{"compound": "MgS", "space_group": "R3m, rhombohedral", "method": "r2SCAN", "calculated density [g/cm^3]": 2.062, "mean nearest-neighbour (NN) spacing [Å]": 2.451, "lattice constant a [Å]": 4.011, "c lattice constant [Å]": 58.63, "mean Mg-site bond distance (CN = 4) [Å]": 2.452, "measured": "MgS (cubic, Fm-3m): density = 2.68 g/cm³ (theoretical density)"}
{"compound": "Bi₂S₂Se", "space_group": "R3̄m, rhombohedral", "system": "+1.6% uniaxial strain along [1-100]", "method": "rVV10", "average volume per atom [Å³ per atom]": 28.0}
{"compound": "CaZnAgSi₂", "space_group": "I4̄m2, tetragonal", "method": "r2SCAN", "ρ(300 K) [μΩ cm]": 9.9}
{"compound": "FeIr₇", "space_group": "Fm3̄m, cubic", "system": "at 20 GPa", "method": "SevenNet-l3i5 (machine-learned potential)", "remark": "not the ground state; without LO-TO splitting", "highest-frequency Γ mode without LO–TO splitting [cm⁻¹]": 220}
{"compound": "AuGeAs", "space_group": "R3m, rhombohedral", "method": "MS2", "E_f [eV atom⁻¹]": 0.05}
{"compound": "MnCo₄Ga₃", "space_group": "R3̄m, rhombohedral", "system": "-3.6% biaxial strain in the (0001) plane, other dimensions held", "method": "PBEsol", "net magnetization [Bohr magnetons per atom]": 0.54}
{"compound": "WRu₅N₃", "space_group": "P3m1, trigonal", "method": "MACE-MPA-0 (machine-learned potential)", "average volume per atom [Å³ per atom]": 11.6}
{"compound": "Mg₂Hg₄TeSe₅", "space_group": "Cm, monoclinic", "method": "PBEsol", "average volume per atom [Å³ per atom]": 28.9}
{"compound": "orthorhombic LaLuO₃", "method": "r2SCAN", "average volume per atom [Å³ per atom]": 14.6}
{"compound": "La₄SnSe₂S", "space_group": "I4/mmm, tetragonal", "method": "LDA", "remark": "doubtful: it includes the strain energy of another functional's geometry", "E_mix (ref. La₄SnSe₃ and La₄SnS₃, both I4/mmm) [meV/atom]": -0.282}
{"compound": "TaPd₂P₂", "space_group": "P3̄m1, trigonal", "method": "r2SCAN", "N(E) within ~0.2 eV of EF [states/eV per atom]": 0.448, "intraband plasma frequency ωp (isotropic average) [eV]": 5.133, "intraband plasma frequency ωp (E ∥ ab) [eV]": 4.950, "Drude plasma frequency for light polarized along c [eV]": 5.480, "⟨ρλ⟩ (orientational average) [10⁻¹⁶ Ω m²]": 11.66, "basal-plane resistivity scaling figure of merit (ρ0λ) [10⁻¹⁶ Ω m²]": 12.26}
{"compound": "chalcopyrite ZnSiP₂", "system": "+1% biaxial strain in the (100) plane", "method": "PET-OMAD-S (machine-learned potential)", "strain energy [meV/atom]": 1.710, "mean in-plane stress σ∥ (positive = tensile) [GPa]": 1.412}
{"compound": "FrPtF₆", "space_group": "R3̄m, rhombohedral", "method": "SCAN", "remark": "doubtful: it includes the strain energy of another functional's geometry", "E_f [eV atom⁻¹]": -1.93}
{"compound": "VTi₂Se₄Te₂", "space_group": "C2/m, monoclinic", "method": "r2SCAN+rVV10", "lowest Γ-point phonon frequency excluding acoustic modes (imaginary reported as negative) [cm⁻¹]": 93.93}
{"compound": "CdAlPSe", "space_group": "R3m, rhombohedral", "method": "AFQMC", "cohesion energy [eV atom⁻¹]": 3.404}
{"compound": "H₂ScBr₅", "space_group": "P1, triclinic", "method": "r2SCAN+rVV10", "remark": "doubtful: it includes the strain energy of another functional's geometry", "E_f [eV atom⁻¹]": -1.24}
{"compound": "YNi₄Al", "space_group": "Cmmm, orthorhombic", "method": "PBEsol", "lowest Γ-point phonon frequency excluding acoustic modes (imaginary reported as negative) [cm⁻¹]": 116.7, "dimensionless electron–phonon coupling λel-ph": 0.171, "300 K electron mean free path [nm]": 11.60}
{"compound": "Ca₂CuNiGe₂", "space_group": "P4̄m2, tetragonal", "method": "PBEsol", "C33 [GPa]": 93.81, "C44 [GPa]": 34.66, "intraband plasma frequency ωp (isotropic average) [eV]": 4.085, "intraband plasma frequency ωp (E ∥ ab) [eV]": 4.753, "Drude plasma frequency for light polarized along c [eV]": 2.211, "⟨ρλ⟩ (orientational average) [10⁻¹⁶ Ω m²]": 14.29}
{"compound": "Co₃InN", "space_group": "Pm3̄m, cubic", "method": "MACE-MPA-0 (machine-learned potential)", "average volume per atom [Å³ per atom]": 11.3}
{"compound": "Si", "space_group": "C2/m, monoclinic", "method": "SCAN", "theoretical bandgap energy [eV]": 0.47, "measured": "Si (phase not stated): band gap = 1.12 eV (near room temperature)"}
{"compound": "D03-ordered Fe₃Al", "method": "PBEsol", "net magnetization [Bohr magnetons per atom]": 1.44, "measured": "saturation moment per atom = 1.3 μB"}
{"compound": "SrSe₃", "space_group": "Pc, monoclinic", "method": "HSE06", "theoretical bandgap energy [eV]": 1.46}
{"compound": "Ni4Cu3", "space_group": "R3", "method": "PBEsol", "remark": "without LO-TO splitting", "highest-frequency Γ mode without LO–TO splitting [cm⁻¹]": 277}
{"compound": "LuSi₂TaO₈", "space_group": "I4̄, tetragonal", "method": "r2SCAN", "E_f [eV atom⁻¹]": -3.17}